Computed values

Compound	Symmetry	Functional	Bulk modulus B_0 [GPa]
Co3Ga2Ge	No. 65	r2SCAN	186
As4Se2S	No. 166	r²SCAN+D4	34
BaReN3	No. 15	r2SCAN	64
RbMo3Se3	P63/m	r2SCAN	33
Ta6Mo5Os	Immm	r²SCAN+rVV10	258
BaSn3O4	No. 164	r2SCAN	20
AgInSiSe4	I-4	r²SCAN+rVV10	38
Fe4CoGa	No. 123	r2SCAN	169
Sc2Rh3Ga	P-3m1	r2SCAN	169
Ti2SnO6	No. 162	r2SCAN	222
Ta16SnC8As7	No. 187	r2SCAN	226
Y3ZrO6	R-3	r2SCAN	153
Ba3(PSe4)(PO4)	No. 2	r2SCAN	36
Sc3MgRu2	No. 123	r2SCAN	85
Bi3AsTe6	R3m	r2SCAN	21
bismuth magnesium titanate	No. 14	r²SCAN+rVV10	165
CaLaCrVO6	No. 7	r2SCAN	192
CaLa2O2	No. 139	r2SCAN	29
La5Sn4	No. 62	r2SCAN	48
Ti4ON3	No. 221	r2SCAN	284
Na2Ag4In3	No. 164	r2SCAN	50
Zn3Se2S	Cc	r2SCAN	71
Ba2CoMoO6	Fm-3m	r²SCAN+U	140
HgGeSe	P21/m	r²SCAN+rVV10	29